Q: What does the study of a defect (r2SCAN+rVV10, against HSE06's band edges) give for substitutional carbon on the arsenic site (CAs) in Ba<sub>2</sub>GeAs<sub>2</sub> (P2<sub>1</sub>/c)?
A: The E<sub>form</sub> (mid-gap Fermi level, growth conditions favoring the defect) is 3.10 eV.

Q: What does the study of a defect (r2SCAN, against HSE06's band edges) give for interstitial S in Sc2Se2S (C2/m)?
A: The E<sub>form</sub> (mid-gap Fermi level, growth conditions favoring the defect) is 1.78 eV and the formation energy of the interstitial with the Fermi level at midgap, referenced to the pure element is 1.41 eV.

Q: What does the study of a defect (r2SCAN, against HSE06's band edges) give for interstitial N in DyNbO4 (I41/a)?
A: The E<sub>form</sub> (mid-gap Fermi level, growth conditions favoring the defect) is 5.35 eV and the formation energy of the interstitial with the Fermi level at midgap, referenced to the pure element is 4.32 eV.

Task: estimate the the study of a defect (r2SCAN+rVV10, against HSE06's band edges) result for substitutional antimony on the selenium site (SbSe) in Ge<sub>4</sub>SeS<sub>3</sub> (P-1).
Answer: E<sub>form</sub> (mid-gap Fermi level, growth conditions favoring the defect) 0.96 eV

Q: What does the study of a defect (r2SCAN+rVV10, against HSE06's band edges, with one trapped carrier's self-interaction removed) give for substitutional lithium on the tin site (LiSn) in K<sub>2</sub>SnSe<sub>2</sub> (P2<sub>1</sub>/c)?
A: The E<sub>form</sub> (mid-gap Fermi level, growth conditions favoring the defect) is 0.66 eV and the formation energy of the defect on its preferred site (Fermi level at midgap, most favourable chemical potentials) is 0.66 eV.

Q: What does the study of a defect (r2SCAN, against HSE06's band edges) give for Au on Ag's site in Ag2CdSiS4 (I-42m)?
A: The E<sub>form</sub> (mid-gap Fermi level, growth conditions favoring the defect) is 0.45 eV.

Task: estimate the the study of a defect (r2SCAN, against HSE06's band edges) result for a zinc interstitial defect (Zn<sub>i</sub>) in Be<sub>2</sub>Sn<sub>2</sub>AsP<sub>3</sub> (C2).
Answer: E<sub>form</sub> (mid-gap Fermi level, growth conditions favoring the defect) 2.87 eV and formation energy of the interstitial with the Fermi level at midgap, referenced to the pure element 2.60 eV

Task: estimate the the study of a defect (r2SCAN, against HSE06's band edges, with one trapped carrier's self-interaction removed) result for substitutional cadmium on the aluminum site (CdAl) in Al<sub>2</sub>GeTe (I-42d).
Answer: E<sub>form</sub> (mid-gap Fermi level, growth conditions favoring the defect) 0.65 eV

Task: estimate the the study of a defect (r2SCAN, against HSE06's band edges) result for an aluminum interstitial defect (Al<sub>i</sub>) in Zn<sub>3</sub>BeS<sub>4</sub> (R3m).
Answer: E<sub>form</sub> (mid-gap Fermi level, growth conditions favoring the defect) 3.42 eV and formation energy of the interstitial with the Fermi level at midgap, referenced to the pure element 3.13 eV

Task: estimate the the study of a defect (r2SCAN+rVV10, against HSE06's band edges) result for interstitial Ga in HgCdSe2 (P-4m2).
Answer: E<sub>form</sub> (mid-gap Fermi level, growth conditions favoring the defect) 0.34 eV and formation energy of the interstitial with the Fermi level at midgap, referenced to the pure element -0.74 eV

Q: What does the study of a defect (r2SCAN+rVV10, against HSE06's band edges) give for substitutional nitrogen on the selenium site (NSe) in MgHgSeS (R3m)?
A: The E<sub>form</sub> (mid-gap Fermi level, growth conditions favoring the defect) is 3.30 eV.

Task: estimate the the study of a defect (r2SCAN, against HSE06's band edges) result for a hydrogen interstitial defect (H<sub>i</sub>) in Ag<sub>2</sub>CuPS<sub>4</sub> (I-4).
Answer: E<sub>form</sub> (mid-gap Fermi level, growth conditions favoring the defect) 1.65 eV